Simulation summary

With r2SCAN, we obtain for an In atom (bonded to 6 O; 2.59 Å from the defect) at interstitial H (charge -1; as a hydroxyl; nearest metals In at 2.6 Å, In at 2.7 Å, Ga at 2.8 Å, In at 2.8 Å and In at 3.0 Å) in InGaZnO4 (amorphous, quench rate = 270 K/ps) (remark: not checked against measurements; a learned potential made the glass; metals trap two of the electrons, and in HSE06 such forms are almost never as stable as charge +1; includes a lasting rearrangement of the glass; without the cell's charged background, about 0.2 eV higher per unit of positive charge; with the core hole its sign may differ) a ΔEB(In 1s, initial state) with respect to the pristine-film In average of 0.10 eV and an initial-state indium 1s core-electron binding energy minus that of the same atom without the defect of 0.59 eV.
With r2SCAN, we obtain for an In atom (bonded to 5 O; 2.62 Å from the defect) at interstitial H (charge +1; as a hydroxyl; nearest metals Zn at 2.4 Å, In at 2.5 Å, Zn at 2.6 Å, In at 2.6 Å and In at 2.7 Å) in amorphous In-Zn oxide (In:Zn = 1:1) (remark: not checked against measurements; a learned potential made the glass; without the cell's charged background, about 0.2 eV higher per unit of positive charge; with the core hole its sign may differ) a ΔEB(In 1s, initial state) with respect to the pristine-film In average of -0.29 eV and an initial-state indium 1s core-electron binding energy minus that of the same atom without the defect of -0.04 eV.
With r2SCAN, we obtain for an In atom (bonded to 5 O; 3.40 Å from the defect) at an O vacancy holding one H (charge +1; as H on metal; the missing O was bonded to 2 In and 2 Zn; nearest metals Zn at 2.0 Å, In at 2.1 Å, In at 2.4 Å, Zn at 2.6 Å and Zn at 3.1 Å) in a-InGaZnO (In:Ga:Zn = 3:1:1) (remark: not checked against measurements; a learned potential made the glass; without the cell's charged background, about 0.2 eV higher per unit of positive charge; with the core hole its sign may differ) a ΔEB(In 1s, initial state) with respect to the pristine-film In average of 0.00 eV and an initial-state indium 1s core-electron binding energy minus that of the same atom without the defect of 0.03 eV.
With r2SCAN, we obtain for an In atom (bonded to 5 O; 2.87 Å from the defect) at an O vacancy (charge +2; the missing O was bonded to 3 In and 1 Zn; nearest metals Zn at 2.1 Å, In at 2.5 Å, In at 2.8 Å, In at 2.9 Å and Zn at 3.2 Å) in a-InGaZnO (In:Ga:Zn = 5:1:3) (remark: not checked against measurements; a learned potential made the glass; includes a lasting rearrangement of the glass; without the cell's charged background, about 0.2 eV higher per unit of positive charge; with the core hole its sign may differ) a ΔEB(In 1s, initial state) with respect to the pristine-film In average of -0.06 eV and an initial-state indium 1s core-electron binding energy minus that of the same atom without the defect of 0.06 eV.
With r2SCAN, we obtain for an In atom (bonded to 6 O; 3.81 Å from the defect) at an O vacancy holding one H (charge -1; as H on metal; the missing O was bonded to 2 In and 2 Zn; nearest metals Zn at 1.5 Å, In at 2.1 Å, In at 2.2 Å, Zn at 2.4 Å and In at 3.4 Å) in amorphous In-Ga-Zn oxide (In:Ga:Zn = 2:1:1) (remark: not checked against measurements; a learned potential made the glass; it may ionize in a larger cell; metals trap two of the electrons, and in HSE06 such forms are almost never as stable as charge +1; without the cell's charged background, about 0.2 eV higher per unit of positive charge; with the core hole its sign may differ) a ΔEB(In 1s, initial state) with respect to the pristine-film In average of -0.04 eV and an initial-state indium 1s core-electron binding energy minus that of the same atom without the defect of 0.08 eV.
Calculations on an In atom (bonded to 5 O; 3.37 Å from the defect) at an O vacancy (charge +2; the missing O was bonded to 3 In and 1 Ga; nearest metals In at 2.0 Å, In at 2.4 Å, In at 2.7 Å, Ga at 2.9 Å and In at 3.2 Å) in amorphous In-Ga-Zn oxide (In:Ga:Zn = 4:2:3) with r2SCAN (remark: not checked against measurements; a learned potential made the glass; without the cell's charged background, about 0.2 eV higher per unit of positive charge; with the core hole its sign may differ) yield a ΔEB(In 1s, initial state) with respect to the pristine-film In average of 0.21 eV and an initial-state indium 1s core-electron binding energy minus that of the same atom without the defect of 0.31 eV.
Calculations on an In atom (bonded to 5 O; to 6 O without the defect; 3.97 Å from the defect) (the higher in shift of 2 such) at an O vacancy (charge +2; the missing O was bonded to 2 In and 2 Ga; nearest metals Ga at 2.2 Å, In at 2.3 Å, In at 2.5 Å, Ga at 2.8 Å and Zn at 3.3 Å) in a-InGaZnO (In:Ga:Zn = 4:1:1) with r2SCAN (remark: not checked against measurements; a learned potential made the glass; includes a lasting rearrangement of the glass; without the cell's charged background, about 0.2 eV higher per unit of positive charge; with the core hole its sign may differ) yield a ΔEB(In 1s, initial state) with respect to the pristine-film In average of 0.15 eV and an initial-state indium 1s core-electron binding energy minus that of the same atom without the defect of 0.23 eV.